Task: estimate the r2SCAN+D3(BJ) result for the (110) SrSnO3 surface in Cmcm, No. 63 (6.1 Å film).
Answer: conduction band minimum below the vacuum level 3.29 eV